Calculated properties

When a neutral indium vacancy in LaInAl in P31m, #157 (calculated in a cell of 27 atoms) is calculated with r2SCAN, the density of states within about 0.4 eV of the Fermi level is 0.594 states/eV per atom.
When Sc2IrInO8 in Cmmm, #65 is calculated with r2SCAN+rVV10, the density of states within about 0.4 eV of the Fermi level is 0.411 states/eV per atom.
When Fe13Sn2Ge in P4/mmm, #123 is calculated with PBEsol, the density of states within about 0.4 eV of the Fermi level is 0.906 states/eV per atom, the spin polarisation near the Fermi level is -22.00 %, the largest spin moment on one atom is 2.540 μB and the energy of mixing from Fe13Ge3 and Fe13Sn3 in the Pm-3m structure is 8.794 meV/atom.
When Pb3CdTeSe3 in P4mm, #99 is calculated with WC, the density of states within about 0.4 eV of the Fermi level is 0.097 states/eV per atom.
When TiIrGe in P-6m2, #187 is calculated with N12, the density of states within about 0.4 eV of the Fermi level is 0.671 states/eV per atom.
When Ta4CrCo7 in C2, #5 (middle pair) is calculated with r2SCAN (remark: doubtful: the cells may be in different spin or electronic states, so their differences needn't come from the stated change), the density of states within about 0.4 eV of the Fermi level is 1.219 states/eV per atom.
We ran r2SCAN on Ti2NbAl3 in Cmmm, #65 and found that its density of states within about 0.4 eV of the Fermi level is 0.630 states/eV per atom.
When Al substituting for Ni in MoRu2Ni in P4/mmm (1 in 8) is calculated with PBEsol, the density of states within about 0.4 eV of the Fermi level is 0.874 states/eV per atom.
When SrMg4Ga2 in Cmmm, #65 is calculated with r2SCAN, the density of states within about 0.4 eV of the Fermi level is 0.376 states/eV per atom.
We ran PBEsol on a manganese-on-vanadium substitution in paramontroseite VO2 in Pnma, #62 (12.5% Mn-doped) and found that its density of states within about 0.4 eV of the Fermi level is 0.519 states/eV per atom, its spin polarisation near the Fermi level is 68.62 %, its net spin moment of the cell is 9.999 μB and its largest spin moment on one atom is 2.860 μB.
When TaCu2Al in P4mm, #99 is calculated with r2SCAN, the density of states within about 0.4 eV of the Fermi level is 0.360 states/eV per atom.
We ran HSE06 on a copper-on-platinum substitution (site 1 of 3) in PtPdSi in Pm, #6 (1-in-12 replacement) and found that its density of states within about 0.4 eV of the Fermi level is 0.137 states/eV per atom.
We ran PBEsol on an indium-on-copper substitution in Pt2CuAl in P4/mmm, #123 (1-in-8 replacement) and found that its density of states within about 0.4 eV of the Fermi level is 0.220 states/eV per atom.
When a hafnium-on-titanium substitution (13-fold site) in ZrTi4Ir in C2/m, #12 (1-in-24 replacement) is calculated with r2SCAN+SOC, the density of states within about 0.4 eV of the Fermi level is 1.027 states/eV per atom.
When Sc4Ru7Ge6 in Im-3m is calculated with LDA, the density of states within about 0.4 eV of the Fermi level is 0.766 states/eV per atom.
When Ni substituting for Au in Sc5Co2Au in Fmmm (1 in 4) is calculated with r2SCAN+rVV10, the density of states within about 0.4 eV of the Fermi level is 0.933 states/eV per atom.
When a copper-on-rhodium substitution in Mg6Rh2Pt in P-3m1, #164 (1-in-8 replacement) is calculated with PBEsol, the density of states within about 0.4 eV of the Fermi level is 0.367 states/eV per atom.
When a tellurium-on-antimony substitution in GaAlSb2 in C222, #21 (16.7% Te-doped) is calculated with optB88-vdW, the density of states within about 0.4 eV of the Fermi level is 0.378 states/eV per atom.
When Co5Pt3Pd2 in P4/mmm is calculated with r2SCAN, the density of states within about 0.4 eV of the Fermi level is 0.852 states/eV per atom, the spin polarisation near the Fermi level is -66.69 % and the largest spin moment on one atom is 2.174 μB.
We ran r2SCAN+SOC on neutral gallium on the zirconium site in ZrGaSe in P4/nmm, #129 (calculated in a cell of 24 atoms) and found that its density of states within about 0.4 eV of the Fermi level is 0.440 states/eV per atom.
When a neutral tantalum vacancy (site 1 of 2) in Ta2W2SSe7 in P3m1, #156 (calculated in a cell of 48 atoms) is calculated with rVV10, the density of states within about 0.4 eV of the Fermi level is 0.345 states/eV per atom.
We ran vdW-DF-C09 on neutral nitrogen at an interstitial site in RuRhAl12 in Amm2, #38 (calculated in a cell of 28 atoms) and found that its density of states within about 0.4 eV of the Fermi level is 0.287 states/eV per atom.
When a magnesium-on-nickel substitution in PdNi2Se2 in C2/m, #12 (1-in-16 replacement) is calculated with r2SCAN, the density of states within about 0.4 eV of the Fermi level is 0.681 states/eV per atom.
We ran r2SCAN on CoPt3Cu5 in Fmm2, #42 and found that its density of states within about 0.4 eV of the Fermi level is 0.476 states/eV per atom, its spin polarisation near the Fermi level is -24.52 %, its largest spin moment on one atom is 2.166 μB and its energy of mixing from Co4Cu5 and Pt4Cu5 in the I4/mmm structure is -50.85 meV/atom.